[HSE06+D3(BJ)] hexagonal BiHAt2 (P6_3/mmc): calculated band gap = 1.22 eV
[optB88-vdW] trigonal ordered Ba0.5Sr0.5PdAs (P-3m1): formation energy per atom = -1.00 eV/atom
[PET-OMat-S (machine-learned potential)] rhombohedral Hf2Ru3Ni (R-3m): average volume per atom = 15.7 Å^3/atom
[DFT (PBEsol)] tetragonal CoMn8 (I4/mmm), on the lattice of CoNi8 (remark: without LO-TO splitting): highest Γ-point phonon frequency = 271 cm-1
[DD-RSH-CAM] trigonal SrCa2Sb2 (P-3m1): calculated Eg^dir = 2.390 eV
[r2SCAN meta-GGA] trigonal Sn2GeSe3 (P3m1) (remark: without LO-TO splitting): highest Γ-point phonon frequency = 186 cm-1
[DFT (PBEsol)] trigonal Sc6O (P-31m): B0 = 72 GPa
[DFT (PBEsol)] tetragonal MnRh2Al3 (P4/mmm): net spin moment = 0.27 Bohr magnetons per atom
[HSE06 hybrid DFT] orthorhombic ZnVO3 (Cmcm): formation energy per atom = -2.23 eV/atom
[WC] CrP2 (P-6m2): elastic modulus C44 = 97.34 GPa, Voigt-Reuss-Hill Poisson ratio ν_VRH = 0.271, longitudinal wave velocity of the polycrystalline aggregate = 7.519 km s⁻¹, polycrystalline shear wave velocity = 4.213 km s⁻¹, Debye temperature derived from elastic moduli = 578.3 K
[SevenNet-0 (machine-learned potential)] rhombohedral RbReCl6 (R-3), +0.5% biaxial strain in the (10-10) plane: min. optical phonon freq. at Γ (imag. as negative) = 24.63 cm-1
[optB88-vdW] L11 PdAg: average volume per atom = 16.3 Å^3/atom
[DFT (PBEsol)] cubic Au6InSn (Fm-3m) (remark: without LO-TO splitting): highest Γ-point phonon frequency = 141 cm-1
[PET-MAD-S 1.6+D3(BJ) (machine-learned potential)] rhombohedral ordered In0.6Al0.4As0.2Sb0.8 (R3m), at 1 GPa (remark: without LO-TO splitting): highest Γ-point phonon frequency = 363 cm-1
[HSE06 hybrid DFT] ZnAl2SnSb4 (I-42m): min. optical phonon freq. at Γ (imag. as negative) = 60.23 cm-1
[GAM] ZrAs2O6F2 (P-3m1) (remark: doubtful: it includes the strain energy of another functional's geometry): formation energy per atom = -1.92 eV/atom
[DFT (PBEsol)] orthorhombic HfZr2O (Cmmm): formation energy per atom = -1.44 eV/atom
[GW (G0W0@r2SCAN)] triclinic ordered AlSeBr0.25Cl0.25I0.5 (P1), on the lattice of Al4Te4BrClI2: calculated band gap = 4.06 eV
[PET-OMat-S (machine-learned potential)] Sn4CdTe5 (I4), on the lattice of Sn4GeTe5: min. optical phonon freq. at Γ (imag. as negative) = -31.35 cm-1
[HSE06+D3(BJ)] orthorhombic Te3SeO8 (Ama2): highest Γ-point phonon frequency of the simulation cell = 888.8 cm-1
[r2SCAN meta-GGA] monoclinic Rb2YScS4 (P2/m): cell length a = 6.859 Å, b lattice parameter = 3.963 Å, c-axis length = 7.959 Å, theoretical density = 3.470 g/cm³, average nearest-neighbor distance = 2.823 Å, interaxial angle β in the conventional cell = 106.7 degrees
[HSE06 hybrid DFT] rhombohedral PbGe3Si2N8 (R-3m): calculated band gap = 1.88 eV
[HSE06 hybrid DFT] monoclinic ordered Al0.75Ga0.25P0.5Sb0.5 (C2): calculated band gap = 1.79 eV
[PET-MAD-S 1.6 (machine-learned potential)] CaCu2Sn (R-3m): isotropic shear modulus μ (Hill approximation) = 28.81 GPa, E_Hill = 73.50 GPa, elastic modulus C11 = 144.9 GPa, elastic modulus C12 = 60.51 GPa, elastic modulus C13 = 18.67 GPa, elastic modulus C33 = 63.89 GPa